DFT results

When LaAlBr6 (space group Fm-3m, #225) is calculated with HSE, the E_form is -1.60 eV/atom. We ran r2SCAN+rVV10 on Ni6Ga4AlIn (space group I4/mmm, #139) and found that its E_form is -0.37 eV/atom. We ran HSE on ordered Ga0.5Al0.5As0.5Sb0.5 (space group P3m1, #156) (remark: doubtful: it includes the strain energy of another functional's geometry) and found that its E_form is -0.38 eV/atom. We ran mBEEF on CaH2S2 (space group P-3m1, #164) (remark: doubtful: it includes the strain energy of another functional's geometry) and found that its E_form is -1.03 eV/atom. When Ir3Cu (space group Pmmm, #47) is calculated with PET-OMAD-S (machine-learned potential), the E_form is 0.06 eV/atom. We ran MACE-MPA-0 (machine-learned potential) on ordered CuTlS0.5Te1.5 (space group C2, #5) and found that its E_form is -0.18 eV/atom. When LaNiGe (space group I41md) is calculated with revTPSS (remark: doubtful: it includes the strain energy of another functional's geometry), the E_form is -0.73 eV/atom. We ran GGA-PBEsol on ordered InP0.25As0.5Sb0.25 (space group P-4m2, #115) and found that its E_form is -0.14 eV/atom. We ran LAK on dimolybdenum boride (space group P-31m, #162) (remark: doubtful: it includes the strain energy of another functional's geometry) and found that its E_form is -0.13 eV/atom. As measured, Mo2B (I4/mcm) has a formation enthalpy of -25.5 kcal/mol, or -0.369 eV/atom (298 K). We ran LDA on LiScSe2 (space group P-3m1, #164) (remark: doubtful: it includes the strain energy of another functional's geometry) and found that its E_form is -1.63 eV/atom. When Nb3Ru4Cu (space group I4/mmm, #139) is calculated with SevenNet-0 (machine-learned potential), the E_form is -0.18 eV/atom. We ran r²SCAN on HfTiN (space group P4/nmm, #129) and found that its E_form is -1.34 eV/atom. When AgCr2BiCl8 (space group I422) is calculated with GGA-PBEsol (remark: not the ground state), the E_form is -0.83 eV/atom. We ran SevenNet-0 (machine-learned potential) on IrAsTe (space group Pmn2_1, #31) and found that its E_form is -0.40 eV/atom. When Li2ZnGeTe4 (space group I-4, #82) is calculated with PET-OMat-S (machine-learned potential), the E_form is -0.54 eV/atom. We ran r²SCAN on ordered Rb2Se0.5Te0.5 (space group R-3m, #166) and found that its E_form is -1.23 eV/atom. When CuInSiTe4 (space group I-4, #82) is calculated with MS2 (remark: doubtful: it includes the strain energy of another functional's geometry), the E_form is -0.14 eV/atom. When GaAl2Sb3 (space group Cmc2_1, #36) is calculated with PET-MAD-S 1.6 (machine-learned potential), the E_form is -0.24 eV/atom. When ordered SnPbS1.5Se0.5 (space group Pmmm, #47) is calculated with r2SCAN+SOC, the E_form is -0.47 eV/atom. When MgTiCu4 (space group Cmmm, #65) is calculated with r2SCAN+SOC, the E_form is -0.08 eV/atom. When GaAl2BP4 (space group Pm) is calculated with LDA, the E_form is -0.38 eV/atom. We ran AM05 on BeCd3Te4 (space group P3m1) (remark: doubtful: it includes the strain energy of another functional's geometry) and found that its E_form is -0.32 eV/atom. We ran r²SCAN on ordered Cd0.5Hg0.5S (space group P3m1, #156) and found that its E_form is -0.53 eV/atom. We ran r²SCAN on KCuSe (space group Cmcm, #63) and found that its E_form is -0.77 eV/atom.